Simulation summary

PET-MAD-S 1.6 (machine-learned potential) run on Cu3Au5In intermetallic in Imm2, no. 44 finished: formation energy from the elements = 0.0 eV atom⁻¹
PBEsol run on Cs2K2Zn4Sb3P in Cm, no. 8 finished: formation energy from the elements = -0.4 eV atom⁻¹
MACE-MPA-0+D3(BJ) (machine-learned potential) run on Ba2SrIn2P4 (barium strontium indium phosphide) in C2/m, no. 12 finished: formation energy from the elements = -0.8 eV atom⁻¹
HSE06 run on Ag2TiTe3 (silver titanium telluride) in Cmc2_1, no. 36 finished: formation energy from the elements = -0.4 eV atom⁻¹
PBEsol run on La3Rh2In2Ga intermetallic in Amm2, no. 38 finished: formation energy from the elements = -0.6 eV atom⁻¹
r²SCAN run on Ba3SrTa2O9 (barium strontium tantalum oxide) in P-3m1, no. 164 finished: formation energy from the elements = -3.3 eV atom⁻¹
r²SCAN run on TaV2Co5 in I4/mmm (remark: doubtful: it includes the strain energy of another functional's geometry) finished: formation energy from the elements = 0.0 eV atom⁻¹
SCAN+rVV10 run on Sn2AsTe in R3m (remark: doubtful: it includes the strain energy of another functional's geometry) finished: formation energy from the elements = -0.1 eV atom⁻¹
HSE06 run on Au4InBi in Cmcm (remark: doubtful: it relaxed to a cell whose proportions differ from the given one's by over 8%) finished: formation energy from the elements = 0.0 eV atom⁻¹
r²SCAN run on Ba3IrO6 (barium iridium oxide) in C2/m, no. 12 (remark: not the ground state) finished: formation energy from the elements = -2.2 eV atom⁻¹
PET-MAD-S 1.6+D3(BJ) (machine-learned potential) run on BiSb3Se8 in P1 finished: formation energy from the elements = -0.3 eV atom⁻¹
OFR2 run on LaPd2Ga2 intermetallic in P4/nmm, no. 129 (remark: doubtful: it includes the strain energy of another functional's geometry) finished: formation energy from the elements = -0.8 eV atom⁻¹
SevenNet-l3i5 (machine-learned potential) run on CrNi5 intermetallic in P4/mmm, no. 123 finished: formation energy from the elements = 0.0 eV atom⁻¹
PBEsol run on Ir3Rh3TiAl in Fmmm finished: formation energy from the elements = -0.5 eV atom⁻¹
PET-OMAD-S (machine-learned potential) run on Ti2InS (titanium indium sulfide) in R3m, no. 160 finished: formation energy from the elements = -0.9 eV atom⁻¹
HSE06 run on MgCu2In intermetallic in P6_3/mmc, no. 194 (remark: doubtful: it includes the strain energy of another functional's geometry) finished: formation energy from the elements = -0.1 eV atom⁻¹